First-principles data

compound; symmetry; system; method; remark; result
RhAsTe; P213; (001) surface, 15.4 Å film; GGA-PBEsol; -; ionisation energy 4.86 eV
PtNi₆AgAl₈; Cmmm; neutral vacancy on the Ni sublattice (VNi) (site 1 of 3), simulation box of 32 atoms; r²SCAN; -; density of electronic states g(E) within roughly 0.4 eV on either side of the Fermi level 0.367 states/eV per atom
SrCaAuO2Cl; P2/m; -; SevenNet-l3i5 (machine-learned potential); -; "G_Hill 17.91 GPa; polycrystalline Young's modulus (Hill) 48.50 GPa; maximum phonon frequency at Γ (simulation cell) 524.1 cm-1; mixing enthalpy with respect to R3̄m Ca₂AuO₂Cl and R3̄m Sr₂AuO₂Cl 8.238 meV per atom; Poisson's ratio νH in the Hill approximation 0.354; polycrystalline longitudinal elastic wave velocity vl 3.923 km s⁻¹"
Ba2BiNbO6; C2/c; Ge substituting for Bi, 1 in 4; GGA-PBEsol; -; "M_tot per cell 0.999 Bohr magnetons; largest local magnetic moment (spin contribution) 0.145 Bohr magnetons"
Sc₂IrCrO₈; Cmmm; -; optPBE-vdW; -; "density of electronic states g(E) within roughly 0.4 eV on either side of the Fermi level 0.442 states/eV per atom; DOS spin polarization near EF 23.99 %; largest local magnetic moment (spin contribution) 1.391 Bohr magnetons"
LaNi₂Al₅; Immm; Cu-for-Ni substitution (CuNi), 1 of 8 replaced; MACE-MPA-0 (machine-learned potential); -; substitution energy E_sub 0.78 eV
Rb₂TiCl₄Br₂; I4/mmm; -; r²SCAN; -; cell volume per atom 29.6 Å³/atom
CaTi₂O₄; Cmcm; P-for-O substitution (PO) (next to 2 Ca and 3 Ti), 1 of 24 replaced; GGA-PBEsol; -; substitution energy E_sub 6.51 eV
4Hb-TaS2; P63/mmc; Ca substituting for Ta (site 1 of 2), 1 in 12; r2SCAN+D3(BJ); -; "a-axis lattice constant 3.395 Å; c 23.70 Å; ⟨dNN⟩ (dopant site, 6-fold coordination) 2.632 Å; ΔV_atom/V_atom 3.010 %"
ordered Sc₄PTe₀.₅Se₀.₅S₂; C2/m; -; PET-MAD-S 1.6 (machine-learned potential); -; cell volume per atom 19.4 Å³/atom
Ga₂AlAsSe₃; Cm; -; r²SCAN; -; formation energy -0.72 eV/atom
TaRh(101) surface; P4/mmm; 4.6-Å-thick slab; DFT-LDA; doubtful: it includes the strain energy of another functional's geometry; surface energy 2.63 J m-2